Computed values

crystal	system	method	remark	result
clean Si(100) surface in the p(2×2) buckled-dimer reconstruction	etch step CH3Cl(g) → CH3 (on 1 Si) + Cl (on 1 Si) (CH3Cl breaking its C-Cl bond), periodic surface cell, 1.18 nm² in area	transition-state theory on RPBE//r2SCAN+rVV10	not checked against measurements	log10 of the rate per vacant site in s⁻¹ for barrier crossing from the gas phase, 1 Torr and 600 °C 0.8
SiO₂ (amorphous) with 2.1 × 10¹⁴ OSiMe3/cm² and 2.1 × 10¹⁴ OH/cm²	etch step (*O)3Si(OH) + HCl(g) → (*O)2SiCl(OH) + *OH (HCl breaking the Si-O back bond), four-coordinate Si site, Si-O = 1.61/1.61/1.62/1.65 Å in the initial state, 1.65 Å bond dissociates, 1.45 nm² periodic cell	transition-state theory on HSE06-D3(BJ)//r2SCAN+rVV10	r2SCAN+rVV10 missed its lab check on barriers; one patch of a glass that a learned potential made; one site of one small amorphous model; the reference surface relaxed to a lower form	base-10 logarithm of the reaction rate in s⁻¹ per unoccupied site, starting from the gaseous reactant at 1 Torr and 25 °C -28.7; base-10 logarithm of the reaction rate in s⁻¹ per unoccupied site, starting from the gaseous reactant at 1 Torr and 250 °C -15.5; base-10 logarithm of the reaction rate in s⁻¹ per unoccupied site, starting from the gaseous reactant at 1 Torr and 600 °C -8.4; log10 of the forward rate constant (s⁻¹) at 25 °C, starting from the adsorbed reactant -23.6; log10 of the forward rate constant (s⁻¹) at 250 °C, starting from the adsorbed reactant -8.3; log10 of the forward rate constant (s⁻¹) at 600 °C, starting from the adsorbed reactant -0.3